First-principles data

## Mg3Y3IrAgCu (space group P3), neutral Cu-on-Mg antisite, 27-atom cell, from the pure elements
DFT-LDA results
remark: doubtful: it includes the strain energy of another functional's geometry
energy of formation: 0.66 eV